Calculated properties

Q: What does HSE06 hybrid DFT give for H interstitial in an amorphous In-Ga mixed oxide (In:Ga = 1:5 by moles of metal) (electron chemical potential at the CBM, ½H₂ as the reservoir) (remark: a learned potential made the glass; not checked against measurements; some of its traps are shallow in r2SCAN, and may ionise in a larger cell)?
A: The standard deviation of the defect formation energy across sites (q = -1) is 0.36 eV.

Q: What does DD-PBE0 give for Cl interstitial defect in amorphous InGaZnO₄, cooling rate = 270 K/ps (electron chemical potential at the CBM, ½Cl₂ as the reservoir) (remark: a learned potential made the glass; not checked against measurements)?
A: The standard deviation of the defect formation energy across sites (q = -1) is 0.39 eV.

Task: estimate the HSE06 (relaxed in HSE06) result for the V_O+H complex in a-InGaO with In:Ga = 1:1 (EF = CBM, chemical-potential references ½O₂, ½H₂) (remark: a learned potential made the glass; not checked against measurements; some of its traps are shallow in r2SCAN, and may ionise in a larger cell).
Answer: standard deviation of the defect formation energy across sites (q = -1) 0.47 eV

Task: estimate the HSE06 hybrid DFT result for substitutional N at the O site in a-InGaZnO with In:Ga:Zn = 1:1:4 (EF = CBM, chemical-potential references ½N₂, ½O₂) (remark: a learned potential made the glass; not checked against measurements, and a related check on crystals missed; a single hole may be bound too weakly).
Answer: standard deviation of the defect formation energy across sites (q = 0) 0.18 eV

Q: What does r2SCAN meta-GGA give for chlorine incorporated in place of oxygen in an amorphous In-Ga-O network (In-to-Ga ratio of 2 to 1) (EF = CBM, chemical-potential references ½Cl₂, ½O₂) (remark: a learned potential made the glass; not checked against measurements; some sites trap no further electrons)?
A: The standard deviation of the defect formation energy across sites (q = +1) is 0.32 eV.

Q: What does HSE06 (relaxed in HSE06) give for H at an interstitial site in a-In₂O₃ (electron chemical potential at the CBM, ½H₂ as the reservoir) (remark: a learned potential made the glass; not checked against measurements)?
A: The standard deviation of the defect formation energy across sites (q = +1) is 0.24 eV and the σ(E_form) over sites (q = -1, hydride only at q = -1) is 0.29 eV.

Q: What does DD-PBE0 give for substitutional Cl at the O site in a-InGaZnO with In:Ga:Zn = 1:3:6 (EF = CBM, chemical-potential references ½Cl₂, ½O₂) (remark: a learned potential made the glass; not checked against measurements; some of its traps are shallow in r2SCAN, and may ionise in a larger cell)?
A: The standard deviation of the defect formation energy across sites (q = -1) is 1.02 eV.

Q: What does DD-PBE0 give for O interstitial in an amorphous In-Ga mixed oxide (In:Ga = 3:1 by moles of metal) (electron chemical potential at the CBM, ½O₂ as the reservoir) (remark: a learned potential made the glass; not checked against measurements, and a related check on crystals missed)?
A: The standard deviation of the defect formation energy across sites (q = 0) is 0.14 eV and the standard deviation of the defect formation energy across sites (q = -2) is 0.32 eV.

Q: What does DD-PBE0 give for oxygen vacancy in amorphous indium–gallium–zinc oxide (In:Ga:Zn atomic ratio 2:1:1) (electron chemical potential at the CBM, ½O₂ as the reservoir) (remark: a learned potential made the glass; not checked against measurements)?
A: The standard deviation of the defect formation energy across sites (q = +2) is 0.71 eV.

Task: estimate the HSE06 hybrid DFT result for interstitial fluorine in amorphous indium gallium zinc oxide (In:Ga:Zn = 4:2:3) (electron chemical potential at the CBM, ½F₂ as the reservoir) (remark: a learned potential made the glass; not checked against measurements).
Answer: standard deviation of the defect formation energy across sites (q = -1) 0.49 eV

Q: What does HSE06 hybrid DFT give for nitrogen incorporated in place of oxygen in an amorphous Ga-Zn-O network (Ga-to-Zn ratio of 1 to 5) (EF = CBM, chemical-potential references ½N₂, ½O₂) (remark: a learned potential made the glass; not checked against measurements, and a related check on crystals missed)?
A: The standard deviation of the defect formation energy across sites (q = +1) is 0.59 eV and the standard deviation of the defect formation energy across sites (q = -1) is 0.29 eV.

Task: estimate the HSE06 hybrid DFT result for F on O's site in amorphous In-Ga-Zn oxide (In:Ga:Zn = 5:1:6) (Fermi level at the conduction band minimum, against ½F2 and ½O2) (remark: a learned potential made the glass; not checked against measurements; some sites trap no further electrons).
Answer: standard deviation of the defect formation energy across sites (q = +1) 0.28 eV

Task: estimate the DD-PBE0 result for substitutional N at the O site in a-InGaZnO with In:Ga:Zn = 1:1:2 (EF = CBM, chemical-potential references ½N₂, ½O₂) (remark: a learned potential made the glass; not checked against measurements, and a related check on crystals missed).
Answer: standard deviation of the defect formation energy across sites (q = +1) 0.53 eV and standard deviation of the defect formation energy across sites (q = -1) 0.28 eV

Q: What does DD-PBE0 give for N on O's site in amorphous In-Ga-Zn oxide (In:Ga:Zn = 4:1:1) (Fermi level at the conduction band minimum, against ½N2 and ½O2) (remark: a learned potential made the glass; not checked against measurements, and a related check on crystals missed)?
A: The standard deviation of the defect formation energy across sites (q = +1) is 0.36 eV and the standard deviation of the defect formation energy across sites (q = -1) is 0.24 eV.

Q: What does DD-PBE0 give for interstitial hydrogen in amorphous indium gallium zinc oxide (In:Ga:Zn = 3:1:1) (electron chemical potential at the CBM, ½H₂ as the reservoir) (remark: a learned potential made the glass; not checked against measurements; some of its traps are shallow in r2SCAN, and may ionise in a larger cell)?
A: The standard deviation of the defect formation energy across sites (q = -1) is 0.34 eV.

Q: What does DD-PBE0 give for nitrogen incorporated in place of oxygen in an amorphous In-Zn-O network (In-to-Zn ratio of 5 to 1) (EF = CBM, chemical-potential references ½N₂, ½O₂) (remark: a learned potential made the glass; not checked against measurements, and a related check on crystals missed; a single hole may be bound too weakly)?
A: The standard deviation of the defect formation energy across sites (q = 0) is 0.24 eV.